Computed values

HISS run on 3C-SiC [F-43m], +1.5% biaxial strain in the (111) plane finished: calculated bandgap = 2.66 eV [observed: unstrained SiC (β (cubic, diamond-type), F-43m): band gap = 2.2 eV]